Calculated properties

compound  symmetry  theory  remark  mixing energy relative to Hf4Ni3Au and Hf4Ni3Cu in the Pm structure [meV atom⁻¹]
Hf8Ni6CuAu  Cm  OFR2  doubtful: it includes the strain energy of another functional's geometry  -0.697